1. In3 Mg2 Sr3 (Immm): r²SCAN absorption cross section per particle volume (C_abs/V) for a small sphere immersed in water, 400 to 700 nm 20 μm²/μm³, absorption cross section per particle volume (C_abs/V) for a small sphere immersed in water, 700 to 1350 nm 5.7 μm²/μm³